Simulation summary

With GGA-PBEsol, we obtain for FrCsRb2Pt2H4 (Amm2) a bulk modulus B0 of 16 GPa.
With HSE, we obtain for Y2PdAg (Fm-3m) a density of states within about 0.2 eV of the Fermi energy of 0.598 states/eV per atom and a mean Fermi velocity ⟨vF⟩ of 6.520 10⁵ m/s.